Simulation summary

We ran r2SCAN on YAg2Sn2 (I4/mmm) and found that its electrons per atom (filled shells, Y 4d) is 2.1, its band centre from the Fermi level (filled shells, Y 4d) is -2.28 eV, its electrons per atom (filled shells, Ag 4d) is 9.8, its band centre from the Fermi level (filled shells, Ag 4d) is -5.47 eV, its electrons per atom (filled shells, Sn 5s) is 1.4 and its band centre from the Fermi level (filled shells, Sn 5s) is -8.19 eV.